Simulation summary

PBEsol predicts that HfTi₂SiO₈ (space group Cmm2, No. 35) has an atomic volume of 10.2 Å3/atom.